At the r2SCAN+rVV10 level, MoWSe6 in Amm2 shows a mean W–neighbor distance (5 nearest neighbors) of 2.465 Å.